Simulation summary

Task: estimate the HSE06 on r2SCAN geometries result for an O atom (bonded to 2 Ga and 2 Zn; 2.95 Å from the defect) at interstitial H (charge -1; as H on metal; nearest metals Ga at 1.5 Å, Zn at 2.4 Å, Ga at 2.5 Å, Ga at 2.9 Å and Ga at 3.3 Å) in amorphous Ga-Zn-O with Ga:Zn = 2:1 (remark: such values missed their lab check; a learned potential made the glass; usually not the lowest form at this charge).
Answer: quadrupole coupling C_Q of ¹⁷O 3.07 MHz

Task: estimate the DFT-r2SCAN result for an O atom (bonded to 2 In and 1 Ga at 1.82 to 2.13 Å) in amorphous In-Ga-O with In:Ga = 3:1 (defect-free, quenched sample 8) (remark: such values missed their lab check; a learned potential made the glass).
Answer: quadrupole coupling C_Q of ¹⁷O 5.55 MHz and field-gradient asymmetry η 0.73

Task: estimate the LAK on r2SCAN geometries result for an O atom (bonded to 1 Ga and 3 Zn; to 2 Ga and 1 Zn without the defect; 3.22 Å from the defect) at interstitial H (charge -1; as a hydroxyl; nearest metals Zn at 2.4 Å, Ga at 2.5 Å, Ga at 2.6 Å, Zn at 2.7 Å and Ga at 3.0 Å) in amorphous Ga-Zn-O with Ga:Zn = 1:1 (remark: such values missed their lab check; a learned potential made the glass; metals trap two of the electrons; includes a lasting rearrangement of the glass).
Answer: quadrupole coupling C_Q of ¹⁷O 3.19 MHz

Q: What does HSE06 on r2SCAN geometries give for an O atom (bonded to 1 In and 2 Ga; 2.71 Å from the defect) at interstitial H (charge -1; as a hydroxyl; nearest metals Ga at 2.3 Å, In at 2.7 Å, In at 2.8 Å, In at 3.1 Å and Ga at 3.2 Å) in amorphous indium gallium zinc oxide with an atomic ratio of In:Ga:Zn = 2:3:1 (remark: such values missed their lab check; a learned potential made the glass; it may ionize in a larger cell; metals trap two of the electrons, and in HSE06 such forms are almost never as stable as charge +1)?
A: The quadrupole coupling C_Q of ¹⁷O is 6.26 MHz.

Q: What does HSE06 on r2SCAN geometries give for an O atom (bonded to 4 In; 3.17 Å from the defect) at interstitial H (charge +1; as a hydroxyl; nearest metals In at 2.6 Å, In at 2.7 Å, In at 2.8 Å, In at 2.9 Å and In at 3.0 Å) in amorphous In-Zn oxide (In:Zn = 2:1) (remark: such values missed their lab check; a learned potential made the glass)?
A: The quadrupole coupling C_Q of ¹⁷O is -2.50 MHz.

Q: What does DFT-r2SCAN give for an O atom (bonded to 4 Ga at 1.83 to 2.10 Å) in amorphous In-Ga-O with In:Ga = 1:2 (defect-free, quenched sample 8) (remark: such values missed their lab check; a learned potential made the glass)?
A: The quadrupole coupling C_Q of ¹⁷O is -2.84 MHz and the field-gradient asymmetry η is 0.53.

Q: What does HSE06 on r2SCAN geometries give for an O atom (bonded to 2 In, 1 Ga and 1 Zn; 2.67 Å from the defect) at an O vacancy with one H 4.1 Å away (charge +1; as H on metal; the missing O was bonded to 2 Ga and 1 Zn; the metals nearest to the vacant site are Zn at 2.0 Å, Ga at 2.5 Å, Ga at 3.3 Å, In at 3.6 Å and In at 3.7 Å) in low-density a-InGaZnO4 (ρ = 4.75 g/cm³) (remark: such values missed their lab check; a learned potential made the glass; includes a lasting rearrangement of the glass)?
A: The quadrupole coupling C_Q of ¹⁷O is -3.24 MHz.

Task: estimate the LAK on r2SCAN geometries result for an O atom (bonded to 4 Zn; 3.59 Å from the defect) at interstitial H (charge +1; as a hydroxyl; nearest metals Zn at 2.5 Å, Ga at 2.5 Å, Zn at 2.6 Å, Zn at 2.9 Å and Zn at 3.1 Å) in amorphous Ga-Zn-O with Ga:Zn = 1:2 (remark: such values missed their lab check; a learned potential made the glass; the sign means little, as η is near 1).
Answer: quadrupole coupling C_Q of ¹⁷O -1.32 MHz

Task: estimate the HSE06 on r2SCAN geometries result for an O atom (bonded to 1 Ga and 2 Zn; 3.16 Å from the defect) at an O vacancy (charge +2; the missing O was bonded to 1 In and 2 Ga; nearest metals Ga at 2.0 Å, In at 2.4 Å, Ga at 3.0 Å, Ga at 3.1 Å and Ga at 3.2 Å) in amorphous indium gallium zinc oxide with an atomic ratio of In:Ga:Zn = 1:2:1 (remark: such values missed their lab check; a learned potential made the glass).
Answer: quadrupole coupling C_Q of ¹⁷O 4.06 MHz

Q: What does LAK on r2SCAN geometries give for an O atom (bonded to 4 Zn; 3.09 Å from the defect) at interstitial H (charge -1; as H on metal; nearest metals Zn at 1.6 Å, Zn at 1.6 Å, Zn at 2.8 Å, Zn at 2.9 Å and Zn at 3.2 Å) in amorphous Ga-Zn oxide (Ga:Zn = 1:5) (remark: such values missed their lab check; a learned potential made the glass; usually not the lowest form at this charge; includes a lasting rearrangement of the glass)?
A: The quadrupole coupling C_Q of ¹⁷O is -1.70 MHz.

Q: What does LAK on r2SCAN geometries give for an O atom (bonded to 3 Ga; 2.84 Å from the defect) at interstitial H (charge -1; as a hydroxyl; nearest metals Ga at 2.5 Å, Ga at 2.8 Å, Ga at 2.8 Å, Ga at 2.8 Å and Zn at 3.2 Å) in amorphous Ga-Zn-O with Ga:Zn = 5:1 (remark: such values missed their lab check; a learned potential made the glass; metals trap two of the electrons)?
A: The quadrupole coupling C_Q of ¹⁷O is 5.17 MHz.

Q: What does DFT-r2SCAN give for an O atom (neighbours Zn at 1.90 Å (which has 4 O), Zn at 1.93 Å (3 O), Zn at 1.98 Å (2 O); 2.61 Å from the defect) at an O vacancy with one H 2.9 Å away (charge -1; as H on metal; the missing O was bonded to 1 Ga and 3 Zn; the metals nearest to the vacant site are Zn at 1.7 Å, Ga at 1.7 Å, Zn at 1.7 Å, Zn at 2.6 Å and Zn at 2.9 Å) in amorphous indium gallium zinc oxide with an atomic ratio of In:Ga:Zn = 1:3:6 (remark: such values missed their lab check; a learned potential made the glass; metals trap two of the electrons, and in HSE06 such forms are almost never as stable as charge +1)?
A: The quadrupole coupling C_Q of ¹⁷O is 2.47 MHz and the field-gradient asymmetry η is 0.69.